Q: What does r²SCAN with HSE06 band edges give for crystalline Hf3NbN4 in contact with a-Al2O3 (remark: a learned potential made the glass; doubtful)?
A: The hole barrier is 3.519 eV.

Task: estimate the r²SCAN+rVV10 with HSE06 band edges result for P63/m Nb3Te4(10-10) on Fm-3m K2Pt(110) (remark: this method failed a lab check: a barrier's change between two metals on one substrate).
Answer: electron barrier 0.50 eV and hole barrier 1.32 eV

Q: What does r²SCAN give for the Ta2Se/InP(110) metal-semiconductor junction?
A: The interface energy is 0.36 J/m².

Task: estimate the r²SCAN+rVV10 with HSE06 band edges result for monoclinic Li3TaO4(001) covered by tetragonal AgGaS2(101).
Answer: valence offset (film less substrate) 2.74 eV and conduction offset (film less substrate) -1.14 eV